DFT results

When Ag$_2$GeSe$_2$S [#36] is calculated with AMSET without the carriers' screening of phonons (r2SCAN's bands fitted to HSE06's, with spin-orbit coupling), the share of polar phonons in the pure crystal's scattering of holes at 600 K is 87 %, the ratio of the best axis's peak power factor with holes at 600 K by AMSET to the worst axis's at that doping is 2.5, the peak power factor with holes at 600 K by AMSET along the best axis is 9.5 μW/(cm K²), the conductivity with 10¹⁹ holes per cm³ at 600 K by AMSET is 14 S/cm and the mobility with 10¹⁹ holes per cm³ at 600 K by AMSET is 8 cm²/(V s). We ran AMSET without the carriers' screening of phonons (r2SCAN's bands fitted to HSE06's, with spin-orbit coupling) on the strontium gallium phosphide Sr$_3$Ga$_2$P$_4$ [#15] and found that its share of polar phonons in the pure crystal's scattering of holes at 600 K is 99 %, its ratio of the best axis's peak power factor with holes at 600 K by AMSET to the worst axis's at that doping is 2.8, its peak power factor with holes at 600 K by AMSET along the best axis is 6.5 μW/(cm K²), its conductivity with 10¹⁹ holes per cm³ at 600 K by AMSET is 32 S/cm and its mobility with 10¹⁹ holes per cm³ at 600 K by AMSET is 20 cm²/(V s). When the potassium copper selenide KCuSe [#194] is calculated with AMSET without the carriers' screening of phonons (r2SCAN's bands fitted to HSE06's, with spin-orbit coupling), the share of polar phonons in the pure crystal's scattering of holes at 600 K is 94 %, the ratio of the best axis's peak power factor with holes at 600 K by AMSET to the worst axis's at that doping is 1000, the peak power factor with holes at 600 K by AMSET along the best axis is 25.1 μW/(cm K²), the conductivity with 10¹⁹ holes per cm³ at 600 K by AMSET is 21 S/cm and the mobility with 10¹⁹ holes per cm³ at 600 K by AMSET is 13 cm²/(V s). We ran AMSET without the carriers' screening of phonons (r2SCAN's bands fitted to HSE06's, with spin-orbit coupling) on ZnInAsTe [R3m] and found that its share of polar phonons in the pure crystal's scattering of holes at 600 K is 92 %, its ratio of the best axis's peak power factor with holes at 600 K by AMSET to the worst axis's at that doping is 1.0, its peak power factor with holes at 600 K by AMSET along the best axis is 21.1 μW/(cm K²), its conductivity with 10¹⁹ holes per cm³ at 600 K by AMSET is 78 S/cm and its mobility with 10¹⁹ holes per cm³ at 600 K by AMSET is 48 cm²/(V s). We ran AMSET without the carriers' screening of phonons (r2SCAN's bands fitted to HSE06's, with spin-orbit coupling) on the bismuth gallium oxide BiGaO$_3$ [#54] and found that its share of polar phonons in the pure crystal's scattering of holes at 600 K is 99 %, its ratio of the best axis's peak power factor with holes at 600 K by AMSET to the worst axis's at that doping is 3.7, its peak power factor with holes at 600 K by AMSET along the best axis is 5.4 μW/(cm K²), its conductivity with 10¹⁹ holes per cm³ at 600 K by AMSET is 2 S/cm and its mobility with 10¹⁹ holes per cm³ at 600 K by AMSET is 1 cm²/(V s). We ran AMSET without the carriers' screening of phonons (r2SCAN's bands fitted to HSE06's, with spin-orbit coupling) on the copper zinc gallium telluride CuZn$_2$GaTe$_4$ [#121] and found that its share of polar phonons in the pure crystal's scattering of holes at 600 K is 93 %, its ratio of the best axis's peak power factor with holes at 600 K by AMSET to the worst axis's at that doping is 1.0, its peak power factor with holes at 600 K by AMSET along the best axis is 19.8 μW/(cm K²), its conductivity with 10¹⁹ holes per cm³ at 600 K by AMSET is 74 S/cm and its mobility with 10¹⁹ holes per cm³ at 600 K by AMSET is 46 cm²/(V s). We ran AMSET without the carriers' screening of phonons (r2SCAN's bands fitted to HSE06's, with spin-orbit coupling) on the lithium copper indium telluride LiCuIn$_2$Te$_4$ [#82] and found that its share of polar phonons in the pure crystal's scattering of holes at 600 K is 93 %, its ratio of the best axis's peak power factor with holes at 600 K by AMSET to the worst axis's at that doping is 1.1, its peak power factor with holes at 600 K by AMSET along the best axis is 16.9 μW/(cm K²), its conductivity with 10¹⁹ holes per cm³ at 600 K by AMSET is 53 S/cm and its mobility with 10¹⁹ holes per cm³ at 600 K by AMSET is 33 cm²/(V s). When chalcopyrite CdSnP$_2$ [#122] is calculated with AMSET without the carriers' screening of phonons (r2SCAN's bands fitted to HSE06's, with spin-orbit coupling), the share of polar phonons in the pure crystal's scattering of holes at 600 K is 91 %, the ratio of the best axis's peak power factor with holes at 600 K by AMSET to the worst axis's at that doping is 1.0, the peak power factor with holes at 600 K by AMSET along the best axis is 41.4 μW/(cm K²), the conductivity with 10¹⁹ holes per cm³ at 600 K by AMSET is 71 S/cm and the mobility with 10¹⁹ holes per cm³ at 600 K by AMSET is 44 cm²/(V s). We ran AMSET without the carriers' screening of phonons (r2SCAN's bands fitted to HSE06's, with spin-orbit coupling) on Lu$_2$SeS$_2$ [#71] and found that its share of polar phonons in the pure crystal's scattering of holes at 600 K is 98 %, its ratio of the best axis's peak power factor with holes at 600 K by AMSET to the worst axis's at that doping is 3.6, its peak power factor with holes at 600 K by AMSET along the best axis is 11.0 μW/(cm K²), its conductivity with 10¹⁹ holes per cm³ at 600 K by AMSET is 13 S/cm and its mobility with 10¹⁹ holes per cm³ at 600 K by AMSET is 8 cm²/(V s). We ran AMSET without the carriers' screening of phonons (r2SCAN's bands fitted to HSE06's, with spin-orbit coupling) on AsSe$_2$ [#4] (temperature: 600, bands: hse06, carriers: holes, doping: 19) and found that its share of polar phonons in the pure crystal's scattering of holes at 600 K is 82 %, its rate at which polar phonons scatter holes in the pure crystal at 600 K is 139.0 per ps, its conductivity with 10¹⁹ holes per cm³ at 600 K by AMSET is 13 S/cm and its Seebeck coefficient with 10¹⁹ holes per cm³ at 600 K by AMSET is 500 μV/K. When the barium cadmium selenide BaCdSe$_2$ [#62] is calculated with AMSET without the carriers' screening of phonons (r2SCAN's bands fitted to HSE06's, with spin-orbit coupling), the share of polar phonons in the pure crystal's scattering of holes at 600 K is 95 %, the ratio of the best axis's peak power factor with holes at 600 K by AMSET to the worst axis's at that doping is 40.6, the peak power factor with holes at 600 K by AMSET along the best axis is 13.5 μW/(cm K²), the conductivity with 10¹⁹ holes per cm³ at 600 K by AMSET is 4 S/cm and the mobility with 10¹⁹ holes per cm³ at 600 K by AMSET is 3 cm²/(V s). We ran AMSET without the carriers' screening of phonons (r2SCAN's bands fitted to HSE06's, with spin-orbit coupling) on Sr$_4$As$_2$O [#139] and found that its share of polar phonons in the pure crystal's scattering of holes at 600 K is 99 %, its ratio of the best axis's peak power factor with holes at 600 K by AMSET to the worst axis's at that doping is 4.0, its peak power factor with holes at 600 K by AMSET along the best axis is 4.51 μW/(cm K²), its conductivity with 10¹⁹ holes per cm³ at 600 K by AMSET is 6 S/cm and its mobility with 10¹⁹ holes per cm³ at 600 K by AMSET is 4 cm²/(V s). We ran AMSET without the carriers' screening of phonons (r2SCAN's bands fitted to HSE06's, with spin-orbit coupling) on the barium bismuth oxide BaBi$_2$O$_4$ [#12] and found that its share of polar phonons in the pure crystal's scattering of holes at 600 K is 99 %, its ratio of the best axis's peak power factor with holes at 600 K by AMSET to the worst axis's at that doping is 18.4, its peak power factor with holes at 600 K by AMSET along the best axis is 8.3 μW/(cm K²), its conductivity with 10¹⁹ holes per cm³ at 600 K by AMSET is 1 S/cm and its mobility with 10¹⁹ holes per cm³ at 600 K by AMSET is 1 cm²/(V s). When Y2TeS2 [Immm] is calculated with AMSET without the carriers' screening of phonons (r2SCAN's bands fitted to HSE06's, with spin-orbit coupling), the share of polar phonons in the pure crystal's scattering of holes at 600 K is 96 %, the ratio of the best axis's peak power factor with holes at 600 K by AMSET to the worst axis's at that doping is 13.5, the peak power factor with holes at 600 K by AMSET along the best axis is 10.0 μW/(cm K²), the conductivity with 10¹⁹ holes per cm³ at 600 K by AMSET is 13 S/cm and the mobility with 10¹⁹ holes per cm³ at 600 K by AMSET is 8 cm²/(V s). We ran AMSET without the carriers' screening of phonons (r2SCAN's bands fitted to HSE06's, with spin-orbit coupling) on the lutetium zinc gallium oxide LuZnGaO$_4$ [#160] and found that its share of polar phonons in the pure crystal's scattering of holes at 600 K is 95 %, its ratio of the best axis's peak power factor with holes at 600 K by AMSET to the worst axis's at that doping is 2.0, its peak power factor with holes at 600 K by AMSET along the best axis is 10.8 μW/(cm K²), its conductivity with 10¹⁹ holes per cm³ at 600 K by AMSET is 2 S/cm and its mobility with 10¹⁹ holes per cm³ at 600 K by AMSET is 1 cm²/(V s).